Computed values

formula, space group, method, remark, ΔHf [eV per atom]
Cd4MgHgSe5Te, Cm, AM05, doubtful: it includes the strain energy of another functional's geometry, -0.56
Hf1 Pt1 Zn1, "Cmcm, no. 63", r2SCAN+D3(BJ)+SOC, -, -0.90
Ca2 Mg1 O6 Te1, "C2/m, no. 12", r2SCAN, -, -2.59
ordered TaW0.5Mo0.5, "Fm-3m, no. 225", RPA@r2SCAN, -, -0.15
As5 Ga5 In1 P1, "Pmm2, no. 25", HSE06, doubtful: it includes the strain energy of another functional's geometry, -0.43
Mg3Cd4S5Se2, R3m, MS-PBEl, doubtful: it includes the strain energy of another functional's geometry, -0.93
As2 In7 Sb5, "R3m, no. 160", HSE06, -, -0.25
As2 La3 N1, "Immm, no. 71", HSE06, -, -1.48
As1 O2 Sc2, "I4/mmm, no. 139", PBEsol, -, -2.64
Au1 Ga5 Zr3, "P-62m, no. 189", PBEsol, -, -0.53
Hf1 S3 Se3 Zr2, "P3m1, no. 156", LDA, doubtful: it includes the strain energy of another functional's geometry, -1.50
Al1 Mg1 Y1, "P-62m, no. 189", r2SCAN, -, -0.21
Cl2 F4 Rb2 S1, "I4/m, no. 87", r2SCAN, -, -1.87
Ir8 Pd1 Pt1, "P4/m, no. 83", MACE-MPA-0 (machine-learned potential), -, 0.06
ordered CdSe0.25Te0.75, "Cmmm, no. 65", r2SCAN+SOC, doubtful: it includes the strain energy of another functional's geometry, -0.44
Mn2 V1, "C2/m, no. 12", PBEsol, -, -0.14